Computed values

CaNiZn in C2/m, No. 12 was studied in r²SCAN, where its magnitude of CQ(Ni) equals 9.41 MHz, its highest NQR transition frequency for Ni equals 4.88 MHz, its principal component of the electric field gradient at the zinc site equals 7.10 ×10²¹ V/m², its Zn-site field-gradient asymmetry parameter equals 0.13, its magnitude of CQ(Zn) equals 20.9 MHz and its highest NQR transition frequency for Zn equals 6.26 MHz.
Within r²SCAN, Hf3Pd2CuAl3 in P-62m is found to have a magnitude of CQ(Pd) of 110 MHz, a highest NQR transition frequency for Pd of 32.9 MHz, a principal component of the electric field gradient at the copper site of 2.48 ×10²¹ V/m², a Cu-site field-gradient asymmetry parameter of 0.00, a magnitude of CQ(Cu) of 13.2 MHz and a highest NQR transition frequency for Cu of 6.60 MHz.
Sc2CoRh in P4/mmm, No. 123 was studied in r²SCAN, where its magnitude of CQ(Co) equals 3.72 MHz, its highest NQR transition frequency for Co equals 0.798 MHz, its principal component of the electric field gradient at the rhodium site equals 0.75 ×10²¹ V/m² and its Rh-site field-gradient asymmetry parameter equals 0.00.
Sr2CaTe3 in Immm, No. 71 was studied in r2SCAN+rVV10, where its magnitude of CQ(Ca) equals 0.611 MHz and its highest NQR transition frequency for Ca equals 0.129 MHz.
Within r²SCAN, Sr2Ca2P2O in I4/mmm, No. 139 is found to have a magnitude of CQ(Ca) of 5.86 MHz, a highest NQR transition frequency for Ca of 1.25 MHz, a principal component of the electric field gradient at the phosphorus site of -0.92 ×10²¹ V/m², a P-site field-gradient asymmetry parameter of 0.00, a principal component of the electric field gradient at the oxygen site of 2.63 ×10²¹ V/m² and an O-site field-gradient asymmetry parameter of 0.00.
Within r2SCAN+rVV10, C6H12ClNO3 in P21, No. 4 is found to have a magnitude of CQ(Cl) of 5.23 MHz and a highest NQR transition frequency for Cl of 2.89 MHz.
C14H15Br2NO in P-1, No. 2 was studied in r2SCAN+rVV10, where its magnitude of CQ(N) equals 4.21 MHz and its highest NQR transition frequency for N equals 3.30 MHz.
Ba2In2Bi2P in C2/m, No. 12 was studied in r2SCAN+rVV10, where its magnitude of CQ(In) equals 84.5 MHz, its highest NQR transition frequency for In equals 14.0 MHz, its principal component of the electric field gradient at the bismuth site equals -82.9 ×10²¹ V/m², its Bi-site field-gradient asymmetry parameter equals 0.17, its magnitude of CQ(Bi) equals 845 MHz and its highest NQR transition frequency for Bi equals 141 MHz.
MgFe2Mo2O8Cl2 in C2/m, No. 12 was studied in r2SCAN+U, where its magnitude of CQ(Cl) equals 17.0 MHz and its highest NQR transition frequency for Cl equals 9.08 MHz.
Within r²SCAN, Sc5RuAl2 in Pbam, No. 55 is found to have a magnitude of CQ(Al) of 6.72 MHz and a highest NQR transition frequency for Al of 2.00 MHz.
Within r²SCAN, CsCaInO3 in Cmcm is found to have a magnitude of CQ(Ca) of 0.603 MHz, a highest NQR transition frequency for Ca of 0.119 MHz, a principal component of the electric field gradient at the indium site of -4.85 ×10²¹ V/m², an In-site field-gradient asymmetry parameter of 0.60, a magnitude of CQ(In) of 90.5 MHz and a highest NQR transition frequency for In of 14.6 MHz.
K2Ni2CrSe4 in C2/m was studied in r²SCAN, where its magnitude of CQ(Ni) equals 13.4 MHz, its highest NQR transition frequency for Ni equals 7.25 MHz, its principal component of the electric field gradient at the chromium site equals 1.99 ×10²¹ V/m², its Cr-site field-gradient asymmetry parameter equals 0.27, its magnitude of CQ(Cr) equals 7.21 MHz and its highest NQR transition frequency for Cr equals 3.65 MHz.
CsMnS2 in C2/m was studied in r2SCAN+rVV10, where its magnitude of CQ(Mn) equals 5.74 MHz and its highest NQR transition frequency for Mn equals 1.65 MHz.
Within r²SCAN, V3AlN in Cmcm, No. 63 is found to have a magnitude of CQ(N) of 0.202 MHz and a highest NQR transition frequency for N of 0.194 MHz.
HfCuGa in P-6m2, No. 187 was studied in r²SCAN, where its magnitude of CQ(Ga) equals 36.5 MHz and its highest NQR transition frequency for Ga equals 18.2 MHz.
Within r²SCAN, La2Ir2Cu in Immm is found to have a magnitude of CQ(Cu) of 40.7 MHz and a highest NQR transition frequency for Cu of 20.9 MHz.
Within r2SCAN+rVV10, BaAuBi in I41md, No. 109 is found to have a magnitude of CQ(Bi) of 589 MHz and a highest NQR transition frequency for Bi of 97.9 MHz.
Within r²SCAN, CaScAgAu in P4mm, No. 99 is found to have a magnitude of CQ(Sc) of 5.53 MHz, a highest NQR transition frequency for Sc of 1.18 MHz, a principal component of the electric field gradient at the silver site of -1.25 ×10²¹ V/m² and an Ag-site field-gradient asymmetry parameter of 0.00.
Within r²SCAN, BaIn3 in P63/mmc is found to have a magnitude of CQ(In) of 18.4 MHz and a highest NQR transition frequency for In of 2.85 MHz.
BiCuZrS4 in Imma, No. 74 was studied in r²SCAN, where its magnitude of CQ(Cu) equals 6.34 MHz, its highest NQR transition frequency for Cu equals 3.30 MHz, its principal component of the electric field gradient at the zirconium site equals -4.37 ×10²¹ V/m², its Zr-site field-gradient asymmetry parameter equals 0.36, its magnitude of CQ(Zr) equals 18.6 MHz and its highest NQR transition frequency for Zr equals 5.44 MHz.
C16H13BrO2S in P-1, No. 2 was studied in r2SCAN+rVV10, where its magnitude of CQ(Br) equals 553 MHz and its highest NQR transition frequency for Br equals 277 MHz.
Within r2SCAN+rVV10, BaMg2MnTe4 in Cmcm, No. 63 is found to have a magnitude of CQ(Mg) of 1.88 MHz, a highest NQR transition frequency for Mg of 0.547 MHz, a principal component of the electric field gradient at the manganese site of 0.50 ×10²¹ V/m², a Mn-site field-gradient asymmetry parameter of 0.44, a magnitude of CQ(Mn) of 4.03 MHz and a highest NQR transition frequency for Mn of 1.17 MHz.
KCu2VBr8 in P-1, No. 2 was studied in r2SCAN+rVV10, where its magnitude of CQ(Cu) equals 37.0 MHz, its highest NQR transition frequency for Cu equals 19.1 MHz, its principal component of the electric field gradient at the vanadium site equals 5.28 ×10²¹ V/m², its V-site field-gradient asymmetry parameter equals 0.42, its magnitude of CQ(V) equals 6.64 MHz and its highest NQR transition frequency for V equals 1.40 MHz.
Within r2SCAN+rVV10, Rb5OBr in C2/c, No. 15 is found to have a magnitude of CQ(Br) of 17.0 MHz and a highest NQR transition frequency for Br of 8.91 MHz.